DFT results

## Σ51 (551)[1-10] symmetric tilt grain boundary in diamond-cubic Si
r²SCAN results
remark: not checked against measurements
work of separation: 3.08 J/m²

## FeB-type TiSi(010)/3.1 O atoms per nm²/FeB-type TiSi(010) junction, listed from the bottom up, close-packed rows parallel
r²SCAN results
remark: this method missed its lab check; an idealized interface; the parted faces rebuild; it has moments that may be an artifact; a lower structure may exist
work of separation (at the weakest cut): 2.73 J/m²

## the Σ3 (110)/(114)[1-10] asymmetric tilt grain boundary in fcc Ir
r²SCAN results
remark: not checked against measurements
work of separation: 5.11 J/m²

## (110)/(114)[1-10] asymmetric tilt CSL boundary (Σ = 3) in B1-phase ZrN
RPBE results
remark: not checked against measurements; the cut leaves faces that lie above the crystal's plain ones
work of separation: 3.29 J/m²

## twin boundary on (22-45) in WC-type MoP
RPBE results
remark: not checked against measurements
work of separation: 2.38 J/m²

## twin boundary on (11-22) in WC-type TaN
RPBE results
remark: not checked against measurements
work of separation: 3.16 J/m²

## Σ5(430)/(100)[001] asymmetric tilt GB in fcc Ag
r²SCAN results
remark: not checked against measurements; the cut leaves faces that lie above the crystal's plain ones
work of separation: 1.66 J/m²

## the Σ73 (830)[001] symmetric tilt grain boundary in fcc Rh
r²SCAN results
remark: not checked against measurements
work of separation: 4.00 J/m²

## fcc Al(111)/O (14.5 atoms/nm²)/fcc Al(111) interface, listed from the bottom up, close-packed rows parallel, the two leads twinned
PBEsol results
remark: the same calculation in r2SCAN missed its lab check; an idealized interface; the parted faces rebuild
work of separation (at the weakest cut): 0.60 J/m²

## [010](301) symmetrical tilt boundary in β-tin
r²SCAN results
remark: not checked against measurements; r2SCAN puts another bulk phase lower; the work of separation may be too high; may depend on the cell's size
work of separation: 0.86 J/m²

## (32-51) twin plane in WC-type WC
RPBE results
remark: not checked against measurements; a lower structure may exist; may not be converged
work of separation: 3.58 J/m²

## bcc Mo(110)/Mo(110) interface with 12.5 × 10¹⁴ B atoms/cm² between the two sides, listed from the bottom up, close-packed rows parallel
r²SCAN results
remark: this method missed its lab check; an idealized interface
work of separation (at the weakest cut): 5.25 J/m²

## Cl at 7 atoms per nm² sandwiched between hcp Ru(0001) leads, listed from the bottom up, close-packed rows parallel
r²SCAN results
remark: this method missed its lab check; an idealized interface
work of separation (at the weakest cut): 1.44 J/m²

## (321) twin boundary in rutile SnO2
HSE06 results
remark: not checked against measurements
work of separation: 1.82 J/m²

## CsCl-type NiAl(110)/6.9 N atoms per nm²/CsCl-type NiAl(110) junction, listed from the bottom up, close-packed rows parallel
RPBE results
remark: the same calculation in r2SCAN missed its lab check; an idealized interface; a lower structure may exist
work of separation (at the weakest cut): 2.10 J/m²

## Σ7 (21-30)[0001] symmetric tilt grain boundary in AlB2-type TiB2
PBEsol results
remark: not checked against measurements
work of separation: 6.31 J/m²

## Σ5 (430)/(100)[001] asymmetric tilt grain boundary in CsCl-type RhAl
RPBE results
remark: not checked against measurements
work of separation: 2.57 J/m²

## Σ83 (119)/[1-10] symmetrical tilt grain boundary of face-centered cubic Au
RPBE results
remark: not checked against measurements; a lower structure may exist; the work of separation may be too high; may not be converged; may depend on the cell's size
work of separation: 1.00 J/m²

## Σ17 (410)[001] symmetric tilt grain boundary in diamond-structure carbon
PBEsol results
remark: not checked against measurements
work of separation: 7.36 J/m²

## Σ77 (8-23)[11-2] symmetric tilt grain boundary in CsCl-type RuAl
PBEsol results
remark: not checked against measurements
work of separation: 4.02 J/m²

## Mo-terminated A15 Mo3Al(001) / 8.2 O atoms per nm² / AlMo2-terminated A15 Mo3Al(001) junction, listed from the bottom up, close-packed rows parallel
RPBE results
remark: the same calculation in r2SCAN missed its lab check; an idealized interface; a lower structure may exist
work of separation (at the weakest cut): 2.04 J/m²

## (441)/(225)[1-10] asymmetric tilt CSL boundary (Σ = 3) in B1-phase TiN
RPBE results
remark: not checked against measurements; the cut leaves faces that lie above the crystal's plain ones
work of separation: 3.70 J/m²

## the Σ17 (410)[001] symmetric tilt grain boundary in rock-salt HfN
PBEsol results
remark: not checked against measurements
work of separation: 1.92 J/m²

## asymmetric Σ3 (55-4)//(-1-18) tilt boundary about [1-10] in BCC Ta
r²SCAN results
remark: not checked against measurements
work of separation: 5.10 J/m²

## the Σ51 (117)[1-10] symmetric tilt grain boundary in rock-salt TiC
RPBE results
remark: not checked against measurements
work of separation: 1.96 J/m²

## contact between two silicon-terminated (111) faces of fluorite-phase CoSi2 with 27.8 oxygen atoms per square nanometer in between, listed from the bottom up, close-packed rows parallel, the two leads aligned
r²SCAN results
remark: this method missed its lab check; an idealized interface; the parted faces rebuild; a lower structure may exist
work of separation (at the weakest cut): 1.04 J/m²

## Σ29 (423)[11-2] symmetric tilt grain boundary in CsCl-type IrAl
PBEsol results
remark: not checked against measurements
work of separation: 3.58 J/m²

## hcp Re (20-23)[1-210] symmetric tilt grain boundary
RPBE results
remark: not checked against measurements
work of separation: 5.06 J/m²

## hcp Hf (11-24)[1-100] symmetric tilt grain boundary
r²SCAN results
remark: not checked against measurements; a lower structure may exist; the work of separation may be too high; may not be converged; may depend on the cell's size; the boundary is a wide layer
work of separation: 3.84 J/m²

## bcc W(110)/W(110) interface with 12.3 × 10¹⁴ S atoms/cm² between the two sides, listed from the bottom up, close-packed rows parallel
RPBE results
remark: the same calculation in r2SCAN missed its lab check; an idealized interface; a small or negative work is unsure
work of separation (at the weakest cut): -0.10 J/m²

## Σ89 (850)[001] symmetric tilt grain boundary in fcc Cu
RPBE results
remark: not checked against measurements
work of separation: 2.05 J/m²

## the Σ13 (431)[-111] symmetric tilt grain boundary in diamond-cubic Ge
r²SCAN results
remark: not checked against measurements
work of separation: 1.83 J/m²